With optB88-vdW, we obtain for BaMn2PbGe in Cmcm, orthorhombic (remark: not the ground state; doubtful: it includes the strain energy of another functional's geometry) a mixing enthalpy with respect to I4/mmm BaMn2Ge2 and I4/mmm BaMn2Pb2 of 22.69 meV/atom.